CsHgNpS$_{3}$ (space group Cmcm) by r2SCAN+rVV10 shifted to the HSE06 gap => n (E ∥ a, λ = 589 nm) 2.80, refractive index n along [010] at λ = 589 nm 2.28, index of refraction along c at a wavelength of 589 nm 2.56
RbLiBe$_{2}$Br$_{6}$ (space group R$\bar{3}$) by r2SCAN+rVV10 shifted to the HSE06 gap => ordinary-ray index of refraction at a wavelength of 589 nm 1.74, index of refraction along c at a wavelength of 589 nm 1.64
Ba8As5F (space group I-4) by r2SCAN+rVV10 shifted to the HSE06 gap => ordinary-ray index of refraction at a wavelength of 589 nm 3.61, index of refraction along c at a wavelength of 589 nm 3.63
In$_{3}$PaBr$_{7}$ (space group Cm) by r2SCAN+rVV10 shifted to the HSE06 gap => refractive index at 589 nm for light polarized nearly perpendicular to the ab plane 2.08, refractive index at 589 nm in a direction 3° from the a axis 2.11, refractive index n along [010] at λ = 589 nm 2.21
Tl$_{2}$Pb$_{3}$Br$_{8}$ (space group C2/m) by r2SCAN shifted to the HSE06 gap+SOC => refractive index n along [010] at λ = 589 nm 2.27, RI at 589 nm (32° from the c axis) 2.28, refractive index at 589 nm in a direction 51° from the a axis 2.34
NaAu2PSe4 (space group I222) by r2SCAN+rVV10 shifted to the HSE06 gap => n (E ∥ a, λ = 589 nm) 3.11, refractive index n along [010] at λ = 589 nm 2.71, index of refraction along c at a wavelength of 589 nm 2.94
Cu2SnF8 (space group C2/m) by r2SCAN shifted to the HSE06 gap => RI (λ = 589 nm, ⊥ ab plane) 1.52, refractive index n along [010] at λ = 589 nm 1.53, n (E ∥ a, λ = 589 nm) 1.55
brannerite-type zinc metavanadate by r2SCAN shifted to the HSE06 gap => refractive index at 589 nm for light polarized nearly perpendicular to the ab plane 2.30, refractive index n along [010] at λ = 589 nm 2.35, refractive index at 589 nm in a direction 8° from the a axis 2.56
AgMgP$_{2}$O$_{7}$ (space group C2) by r2SCAN shifted to the HSE06 gap => refractive index at 589 nm in a direction 29° from the a axis 1.80, refractive index n along [010] at λ = 589 nm 2.71, RI at 589 nm (43° from the c axis) 2.95
Li$_{3}$PaSn$_{2}$S$_{6}$ (space group C2/m) by r2SCAN shifted to the HSE06 gap => refractive index at 589 nm for light polarized nearly perpendicular to the ab plane 2.71, refractive index at 589 nm in a direction 3° from the a axis 3.11, refractive index n along [010] at λ = 589 nm 3.12
Pm$_{2}$GeCl$_{2}$ (space group R$\bar{3}$m) by r2SCAN+rVV10 shifted to the HSE06 gap => ordinary-ray index of refraction at a wavelength of 589 nm 1.56, index of refraction along c at a wavelength of 589 nm 3.17
AgGa$_{2}$O$_{2}$(PO$_{4}$) (space group C2/c) by r2SCAN shifted to the HSE06 gap => refractive index at 589 nm in a direction 3° from the a axis 1.74, refractive index n along [010] at λ = 589 nm 1.74, refractive index at 589 nm for light polarized nearly perpendicular to the ab plane 1.75
Ba$_{3}$WN$_{4}$ (space group Pbca) by r2SCAN shifted to the HSE06 gap => n (E ∥ a, λ = 589 nm) 2.37, refractive index n along [010] at λ = 589 nm 2.41, index of refraction along c at a wavelength of 589 nm 2.44
ScSAt (space group Pmmn) by r2SCAN shifted to the HSE06 gap+SOC => n (E ∥ a, λ = 589 nm) 3.38, refractive index n along [010] at λ = 589 nm 2.75, index of refraction along c at a wavelength of 589 nm 2.87
Mn$_{2}$V$_{3}$O$_{8}$ (space group C2/m) by r2SCAN+U shifted to the HSE06 gap => refractive index at 589 nm in a direction 14° from the a axis 2.28, index of refraction at 589 nm for light polarized almost perpendicular to the ac-plane 2.41, refractive index at 589 nm for light polarized nearly perpendicular to the ab plane 2.84
MgScVO4 (space group C2/m) by r2SCAN+U shifted to the HSE06 gap => RI at 589 nm (46° from the c axis) 1.96, refractive index at 589 nm in a direction 11° from the a axis 1.96, refractive index n along [010] at λ = 589 nm 2.13